Simulation summary

Within B2GP-PLYP-D3(BJ)//ωB97X-D3(BJ), the gas-phase dissociative electron attachment e⁻ + WO(NMe2)2 → WO(NMe2) + NMe2⁻ (remark: not checked against measurements) is found to have a thermodynamic threshold (T = 0 K) of 3.99 eV. the gas-phase dissociative ionization e⁻ + Rh(MeCp)(CO)2 → Rh(CO)2⁺ + MeCp + 2 e⁻ was studied in ωB97M-V//ωB97X-D3(BJ) (remark: not checked against measurements; a ground state's spin is unsure), where its thermodynamic threshold (T = 0 K) equals 11.35 eV. the gas-phase dissociative electron attachment e⁻ + SeOF4 → SeF4⁻ + O was studied in B2GP-PLYP-D3(BJ)//ωB97X-D3(BJ) (remark: not checked against measurements), where its thermodynamic threshold (T = 0 K) equals -0.57 eV. Within ωB97M-V//ωB97X-D3(BJ), the gas-phase dissociative ionization e⁻ + SiOFBr → SiFBr + O⁺ + 2 e⁻ (remark: not checked against measurements) is found to have a thermodynamic threshold (T = 0 K) of 19.06 eV.